Simulation summary

| Compound | Symmetry | Theory | Result |
|---|---|---|---|
| Y₁₂SnSi₄S₂₈ | P1 | DFT-r2SCAN | bulk modulus B 69 GPa |
| Hf2CuSi | P21/m | DFT-r2SCAN | formation energy per atom -0.6 eV atom⁻¹ |
| Tl₃NpCl₆ | P2₁/c | r2SCAN+rVV10 | magnetisation μ0M 0.15 T |
| RuBi₄ | P4/nbm | r2SCAN+rVV10 | electronic density of states at the Fermi level N(EF) 0.52 per eV per atom |